According to r2SCAN+rVV10, C2H8INS (P2_1/c) has an avg. Bader vol. (C) of 8.6 Å3, an avg. Bader vol. (H) of 5.1 Å3, an avg. Bader vol. (N) of 12.5 Å3, an avg. Bader vol. (S) of 29.2 Å3 and an avg. Bader vol. (I) of 53.4 Å3.
At the r2SCAN level, YSc5In2 intermetallic (Pbam) shows a magnetisation μ0M of 0.23 T and a spin polarization at EF of 72 %.
At the r2SCAN level, RbNa2PO4 (I-42m) shows a ΔEf of -2.36 eV atom⁻¹.
At the r2SCAN shifted to the HSE06 gap level, Ba3TeO6 (P2_1/c) shows a principal refractive index at 589 nm (axis nearly normal to the ab plane) of 1.90, a real part of the refractive index for E ∥ b at 589 nm of 1.91 and a principal refractive index at 589 nm (9° from a) of 1.91.
According to r2SCAN + SOC, the aluminum fluoride AlF3 (Pm-3m) has a valence-band split-off energy of 0.034 eV, a valence-band spin-splitting energy of 0.00 meV, a valence-band spin-splitting coefficient α of 0.00 eV Å, a magnitude of the conduction-band spin splitting of 0.00 meV and a CB spin-splitting coefficient α of 0.00 eV Å.
According to r2SCAN, NbWIr2 (P4/mmm) has a bulk elastic modulus of 316 GPa.
According to r2SCAN+rVV10, Ca6TeSe5 (C2/m) has an electron band mass of 0.40 m0.
At the r2SCAN+rVV10 level, (H3O)2UF6 (C2/m) shows a nearest-neighbour O–H distance of 1.01 Å, a nearest-neighbour H–F distance of 1.45 Å and a nearest-neighbour U–F distance of 2.17 Å.
According to r2SCAN+rVV10, Bi2SbSe4 (C2/m) has a bulk elastic modulus of 41 GPa.
At the r2SCAN+rVV10 level, PtGeF6 (C2/m) shows an avg. Bader vol. (Pt) of 20.6 Å3, an avg. Bader vol. (Ge) of 5.5 Å3 and an avg. Bader vol. (F) of 12.6 Å3.
At the r2SCAN level, Pd5Cu2In intermetallic (I4/mmm) shows a computed electronic band gap of 0.00 eV.
At the r2SCAN level, LaIr2Zn5 (Immm) shows an unscreened intraband plasma energy of 4.56 eV, a lowest unscreened intraband plasma energy over electric-field directions of 3.85 eV, a first (lowest) plasmon energy of 14.10 eV, a LSPR quality factor −ε′/ε″ (λ = 633 nm) of 0.64, a solar absorptance at zero transmittance of 33 % and a visible light transmittance of a 10 nm film of 27 %.
At the HSE06 level, the potassium cobalt fluoride K2CoF6 (Fm-3m) shows a computed direct band gap of 3.86 eV.
At the r2SCAN shifted to the HSE06 gap level, the lithium bismuth magnesium oxide Li3BiMg2O6 (C2/m) shows a principal refractive index at 589 nm (axis nearly normal to the ab plane) of 1.89, a real part of the refractive index for E ∥ b at 589 nm of 1.96 and a principal refractive index at 589 nm (5° from a) of 1.96.
At the HSE06 level, C20H26MnN4O12S2 (P-1) shows a computed direct band gap of 2.39 eV.
At the r2SCAN level, Y2GaAl3 (Pmm2) shows a ΔEf of -0.59 eV atom⁻¹.
According to r2SCAN, Fe4Ni5Rh4 intermetallic (I4/m) has a cell volume per atom of 12.2 Å^3/atom.
At the r2SCAN+U level, CoCr(PO4)2 (P2_1/m) shows a hole band mass in a direction inclined at 14° to [001] of 1.8 m0, a hole effective mass mh* at 14° from the (100) normal of 4.8 m0 and a hole effective mass along b of 7.7 m0.
At the r2SCAN level, the barium copper gold oxide Ba2CuAuO4 (P4/mmm) shows a magnetisation μ0M of 0.056 T and a spin polarization at EF of -68 %.
At the r2SCAN level, Hf2MoIr intermetallic (Fm-3m) shows a magnetisation μ0M of 0.034 T and a spin polarization at EF of -30 %.
At the r2SCAN level, the iridium oxide IrO2 (P4_2/mnm) shows a mean ε2 over 800–2500 nm (interband only, no Drude term) of 9.9.
At the r2SCAN+rVV10 level, K2Ca2AsP (P4mm) shows a 3p orbital population per K atom (occupied states) of 6.0, an occupied K 3p band center relative to the valence band maximum of -14.21 eV, a 4s orbital population per As atom (occupied states) of 1.8, an occupied As 4s band center relative to the valence band maximum of -8.63 eV, a 4p orbital population per As atom (occupied states) of 4.9 and an occupied As 4p band center relative to the valence band maximum of -0.47 eV.
At the r2SCAN level, the iron cobalt phosphide FeCoP (P-62m) shows a reflectance at a wavelength of 450 nm of 53 %, a reflectance at a wavelength of 550 nm of 54 %, a reflectance at a wavelength of 633 nm of 53 % and a reflectance at a wavelength of 650 nm of 52 %.
At the r2SCAN level, Y4Al3Sn intermetallic (Pmm2) shows a density of states at the Fermi energy including spin-orbit interaction of 0.58 per eV per atom.